A (211̄) slab of monoclinic ordered Hg₀.₂Zn₀.₈Se [C2] was studied in r2SCAN+rVV10, where its surface energy γ equals 0.49 J/m^2.
Within r²SCAN, a (202̄1) slab of hexagonal ReTaB₄ [P6̄m2] is found to have a surface energy γ of 3.19 J/m^2.
A (103) slab of tetragonal MnLiAs [P4/nmm] was studied in r²SCAN, where its surface energy γ equals 0.68 J/m^2.
A (301̄) slab of monoclinic Co₂Mn₃SiO₁₂H₂ [Pm] was studied in r2SCAN+rVV10 (remark: may be polar), where its surface energy γ equals 1.47 J/m^2.
Within r2SCAN+rVV10, a (011) slab of monoclinic In₂Tl₄Se₅ [P2₁/c] is found to have a surface energy γ of 0.31 J/m^2.
The (210) surface of CoS2 [Pnnm] was studied in r2SCAN+rVV10, where its surface energy γ equals 0.91 J/m^2.
Within r²SCAN, a (011̄1) slab of trigonal barium digermanide [P3̄m1] is found to have a surface energy γ of 0.53 J/m^2.
Within r2SCAN+rVV10, the (021) surface of NaLiHgGe [P21/m] is found to have a surface energy γ of 0.52 J/m^2.